Ga/Ta co-substituted Pca2₁ ZrO₂ (Ga on 3.12% of cation sites, Ta on 3.12% of cation sites), stress-free, one quasi-random Zr30GaTaO64 cell, uniform polarization reversal with the polar and spacer layers swapping roles
functional: DFT-LDA
remark: not checked against measurements
ΔE(reversed − initial), same dopant site occupancy: -1.1 meV per formula unit
spontaneous polarisation along c, taken as half the switched charge: 54.3 μC/cm2

polar orthorhombic (Pca21) Hf0.5Zr0.5O2 with Al on 6.25% of the cation sites and compensating vacancies on 1.56% of the O sites, (111) film at 0% biaxial strain, one quasi-random Hf15Zr15Al2O63 cell, uniform polarization reversal with the polar and spacer layers swapping roles
functional: DFT-LDA
remark: not checked against measurements
ΔE(reversed − initial), same dopant site occupancy: 25.9 meV per formula unit
spontaneous polarisation along c, taken as half the switched charge: 45.3 μC/cm2

orthorhombic (oIII, Pca2_1) HfO₂ with 1.56% of its oxygen sites left vacant without charge compensation, (001) film at +2% biaxial strain, Hf32O63 cell, uniform polarization reversal through the tetragonal structure
functional: DFT (r2SCAN)
remark: not checked against measurements; the tetragonal structure is no minimum here, so the path may pass by others
ΔE(reversed − initial), same dopant site occupancy: 0.0 meV per formula unit
spontaneous polarisation along c, taken as half the switched charge: 44.8 μC/cm2

polar orthorhombic (Pca21) HfO2 with Si on 6.25% of the cation sites, (001) film at +1% biaxial strain, one quasi-random Hf30Si2O64 cell, uniform polarization reversal with the polar and spacer layers swapping roles
functional: DFT-LDA
remark: not checked against measurements; the polar phase is strongly distorted
ΔE(reversed − initial), same dopant site occupancy: -1.9 meV per formula unit
spontaneous polarisation along c, taken as half the switched charge: 40.0 μC/cm2